Compound	System	Functional	Remark	Removal energy (at the easiest site found, with any ligands taken from the surface) [eV]
4H polytype SiC(11-20), adsorbed H coverage 29.8 nm⁻² on the initially clean surface	removal of one surface atom as SiH4(g), A = 1.07 nm² per surface cell	rev-vdW-DF2//r2SCAN+rVV10	not checked against measurements; a rebuilt layer, which a real surface needn't reach; an upper bound	2.24
initially bare HfN(100), after adsorbing 29.4 F per nm²	removal of one surface atom as NF3(g), 0.81 nm² cell	RPBE//r2SCAN+rVV10	not checked against measurements; a rebuilt layer, which a real surface needn't reach; an upper bound; its electronic state is in doubt; the slab may be too thin	10.39
Ge(111), with one H on each top Ge atom, after replacing 7.2 H per nm² by Br	removal of one surface atom as GeBr2(g), 1.25 nm² cell	rev-vdW-DF2//r2SCAN+rVV10	not checked against measurements; an upper bound	2.63
Br-covered Ir(100) at a coverage of 0.9 Br atoms/nm², starting from the clean surface	removal of one surface atom as Ir(g), A = 1.18 nm² per surface cell	RPBE//r2SCAN+rVV10	not checked against measurements; an upper bound	6.66
diamond(100)-(2×1), with one H on each dimer atom, after replacing 7.9 H per nm² by Cl	removal of one surface atom as CCl4(g), A = 1.01 nm² per surface cell	HSE06//r2SCAN+rVV10	not checked against measurements; an upper bound	9.01
clean GaAs(110) surface after uptake of 8.9 Br atoms/nm²	removal of one surface atom as GaBr3(g), A = 1.35 nm² per surface cell	RPBE//r2SCAN+rVV10	not checked against measurements; a rebuilt layer, which a real surface needn't reach; an upper bound	-0.16
hydroxylated anatase TiO2(001), with 4.7 terminal OH per nm², after replacing 4.7 OH per nm² by Cl	removal of one surface atom as TiCl4(g), 1.28 nm² cell	rev-vdW-DF2//r2SCAN+rVV10	not checked against measurements; an upper bound	5.36
O-covered Au(111) at a coverage of 4.6 O atoms/nm², starting from the clean surface	removal of one surface atom as Au(g), A = 0.87 nm² per surface cell	r2SCAN+rVV10	not checked against measurements; a rebuilt layer, which a real surface needn't reach; an upper bound	4.04
Si(111), with one F on each top Si atom, after adsorbing 3.5 F per nm²	removal of one surface atom as SiF3(g), 1.15 nm² cell	HSE06//r2SCAN+rVV10	not checked against measurements; a rebuilt layer, which a real surface needn't reach; an upper bound	2.93
initially bare tetragonal SrTiO3(001), SrO-ended, after replacing 5.0 O per nm² by 2 Br each	removal of one surface atom as SrBr2(g), 1.21 nm² cell	r2SCAN+rVV10	not checked against measurements; a rebuilt layer, which a real surface needn't reach; an upper bound	3.40
reconstructed, F-bearing fluorinated wurtzite ZnO(10-10) after substitution of F for O (3.0 O sites per nm², 2 F per site)	removal of one surface atom as ZnF2(g), A = 1.34 nm² per surface cell	HSE06//r2SCAN+rVV10	not checked against measurements; a rebuilt layer, which a real surface needn't reach; an upper bound	3.04